tetragonal Ag2MgGeS4 (I-4, No. 82) by r2SCAN meta-GGA -> mean electron effective mass 0.22 electron masses
hexagonal Li2Ca2SbBi (P-6m2, No. 187) by DFT (PBEsol) -> mean electron effective mass 0.39 electron masses
rhombohedral lithium magnesium cadmium nitride Li2MgCdN2 (R3m, No. 160) by r2SCAN meta-GGA -> mean electron effective mass 0.16 electron masses
orthorhombic strontium tin oxide Sr3Sn2O7 (Cmmm, No. 65) by r2SCAN meta-GGA -> mean electron effective mass 0.30 electron masses